(110) surface of molybdenum with a 2×1 superstructure of oxygen in threefold hollows at half-monolayer coverage, Cl atom (bonded to 3 Mo of the surface) of the adsorbed product of the step TiCl4 → TiCl3* + Cl*, 0.89 nm⁻² coverage | r2SCAN+rVV10 (remark: the product may have lower forms) | shortest Cl(adsorbate)–Mo(surface) bond length 2.50 Å | maximum Cl–Mo bond distance to the substrate 2.59 Å | height h above the top non-H atom of the adsorbate-free slab 0.8 Å